Simulation summary

We ran GGA-PBEsol on Pt2Co5Ni3 (P3m1) and found that its ΔH$_f$ is 0.05 eV/atom.
We ran SevenNet-0 (machine-learned potential) on InTe$_2$Ti (No. 123) and found that its ΔH$_f$ is -0.28 eV/atom.
When CMoV (No. 156) is calculated with PET-OMat-S (machine-learned potential), the ΔH$_f$ is -0.32 eV/atom.
When As$_3$Ga$_4$In$_4$P$_5$ (No. 25) is calculated with GGA-PBEsol, the ΔH$_f$ is -0.26 eV/atom.
We ran SevenNet-0 (machine-learned potential) on AuNiPd$_4$Sn$_2$ (No. 47) and found that its ΔH$_f$ is -0.37 eV/atom.
Measurements on SiO2 (alpha quartz, P3121) find a formation enthalpy of -910.7 kJ/mol (single crystal, 298.15 K). We ran HSE on fluorite-type silicon dioxide and found that its ΔH$_f$ is -1.59 eV/atom.
We ran optB86b-vdW on Ga$_2$Ti (No. 65) (remark: doubtful: it includes the strain energy of another functional's geometry) and found that its ΔH$_f$ is -0.47 eV/atom.
We ran HSE on CaH$_6$IrNa (No. 129) and found that its ΔH$_f$ is -0.63 eV/atom.
We ran GGA-PBEsol on Bi$_2$Ca$_2$SeSr$_2$ (No. 139) and found that its ΔH$_f$ is -1.18 eV/atom.
When Co$_2$InTa (No. 123) is calculated with PET-OMat-S (machine-learned potential), the ΔH$_f$ is -0.12 eV/atom.
We ran rev-vdW-DF2 on C$_3$Nb$_5$S$_6$Ta (No. 8) (remark: doubtful: it includes the strain energy of another functional's geometry) and found that its ΔH$_f$ is -1.06 eV/atom.
We ran GGA-PBEsol on GeLiPdSc (No. 93) and found that its ΔH$_f$ is -0.50 eV/atom.
When CdGeIn$_2$P$_4$ (No. 121) is calculated with MACE-MPA-0 (machine-learned potential), the ΔH$_f$ is -0.16 eV/atom.
When CrV2MoO6 (R3) is calculated with r²SCAN (remark: doubtful: it includes the strain energy of another functional's geometry), the ΔH$_f$ is -2.32 eV/atom.
When SbTaO4 (Cmc21) is calculated with r²SCAN, the ΔH$_f$ is -2.38 eV/atom.
We ran PET-OMat-S (machine-learned potential) on Pd2Sn3Pb (Pn-3m) and found that its ΔH$_f$ is -0.30 eV/atom.